PBEsol gives PtCa2O4 (space group Cmmm, no. 65) an incompressibility of 104 GPa.